First-principles data

r2SCAN+rVV10//rev-vdW-DF2 predicts that the surface reaction Al(CH3)3Cl_ads → Al(CH3)2Cl_ads + CH3_ads over Mo(111) (remark: the same calculation in rev-vdW-DF2 missed its lab check) has an intrinsic activation energy of the surface step, from the adsorbed reactant of 0.07 eV.